aqueous-phase [Ge(H3SiO4)(H2O)2]+, trigonal pyramidal, singlet, ligand bound by 1 O, protonated at O ×3; ligand, in any protonation state: silicate by B3LYP-D4/C-PCM with 12 explicit outer waters (remark: a structure keeps a stray imaginary mode) → Ge–O(ligand) distance (mean) 1.845 angstrom, mean Ge–O(H2O) bond length 2.063 angstrom, H-bond count with outer waters (solute as donor) 6, H-bond count with outer waters (solute as acceptor) 3